When an Ag atom occupying a Cu lattice site (Ag_Cu) (site 2 of 3) in gamma-copper molybdate (P-1) (1 in 6) is calculated with DFT-r2SCAN, the substitution energy is 1.89 eV.

When a Hg atom occupying a Zn lattice site (Hg_Zn) in monoclinic CsAuZnTe2 (C2/m) (1 in 6) is calculated with DFT-r2SCAN, the substitution energy is 0.75 eV.

We ran GAM on Sr substituting for Y in LaYAgZn (P4mm) (1 in 8) (remark: doubtful: it includes the strain energy of another functional's geometry) and found that its substitution energy is 0.63 eV.

When a Zn atom occupying a Mg lattice site (Zn_Mg) in tetragonal Ca2MgPt4Al3 (P-4m2) (1 in 4) is calculated with SevenNet-l3i5 (machine-learned potential), the substitution energy is 0.20 eV.

We ran DFT-r2SCAN on a Se atom occupying an O lattice site (Se_O) in powellite (calcium molybdate) (1 in 16) and found that its substitution energy is 4.56 eV.

When a B atom occupying a S lattice site (B_S) in tetragonal Co2AgS4 (I41/amd) (1 in 16) is calculated with DFT-r2SCAN, the substitution energy is 2.44 eV.

When Ir substituting for Co in UCoGa5 (P4/mmm) (1 in 4) is calculated with r2SCAN+rVV10 (remark: doubtful: it includes the strain energy of another functional's geometry), the substitution energy is -1.05 eV.

We ran DFT-PBEsol on In substituting for Pd (next to 7 Al, 1 Hf and 6 Pd) in HfPd3Al2 (P-3m1) (1 in 18) and found that its substitution energy is 2.11 eV.

When a Si atom occupying a Ga lattice site (Si_Ga) (site 3 of 4) in trigonal InGa2P3 (P3m1) (1 in 12) is calculated with BLYP (remark: doubtful: it includes the strain energy of another functional's geometry), the substitution energy is 1.32 eV.

When a Si atom occupying a Ge lattice site (Si_Ge) (site 1 of 3) in tetragonal La2Cu4Ge3As (P4mm) (1 in 9) is calculated with DFT-PBEsol, the substitution energy is -0.13 eV.

We ran DFT-HSE06 on Ge substituting for As in BaTiAs2O8 (C2/m) (1 in 8) (remark: doubtful: two programs disagree under PBEsol) and found that its substitution energy is 1.34 eV.

When Se substituting for S in RuPS (P21/c) (1 in 12) is calculated with r2SCAN+rVV10, the substitution energy is 0.71 eV.

When a Co atom occupying a Fe lattice site (Co_Fe) in monoclinic ferric arsenate (C2) (1 in 4) is calculated with DFT-HSE06 (remark: doubtful: it includes the strain energy of another functional's geometry), the substitution energy is 1.27 eV.

We ran r2SCAN+SOC on Sn substituting for Bi in Pd3Bi2S2 (I213) (1 in 8) (remark: doubtful: it includes the strain energy of another functional's geometry) and found that its substitution energy is -0.20 eV.

We ran TM on an Al atom occupying a Mg lattice site (Al_Mg) in tetragonal Mg4Pd3In (P4/mmm) (1 in 16) (remark: doubtful: it includes the strain energy of another functional's geometry) and found that its substitution energy is -0.26 eV.

When an Au atom occupying a Cu lattice site (Au_Cu) in cubic NbCo2Cu (Fm-3m) (1 in 8) is calculated with vdW-DF-cx (remark: doubtful: it includes the strain energy of another functional's geometry), the substitution energy is 0.21 eV.